Calculated properties

With SCAN, we obtain for SrNiPdSi (P63mc) (remark: doubtful: it includes the strain energy of another functional's geometry) a relative energy E_rel (reference: R3m structure) of 0.08 meV/atom.
With GGA-PBEsol, we obtain for AgBiTe2 (R-3m) (started as P-3m1) a relative energy E_rel (reference: R3m structure) of -184.7 meV/atom.
With GGA-PBEsol, we obtain for InN (F-43m) a relative energy E_rel (reference: R3m structure) of 4.06 meV/atom.
Calculations on beta-HgS (F-43m) with vdW-DF3-opt2 (remark: doubtful: it includes the strain energy of another functional's geometry) yield a relative energy E_rel (reference: R3m structure) of -3.47 meV/atom.
Calculations on GaSCl (P3m1) with N12 (remark: doubtful: it includes the strain energy of another functional's geometry) yield a relative energy E_rel (reference: R3m structure) of -0.61 meV/atom.
With r²SCAN, we obtain for 6H-SiC (P63mc) (started as P63mc (form 2)) a relative energy E_rel (reference: R3m structure) of -0.72 meV/atom.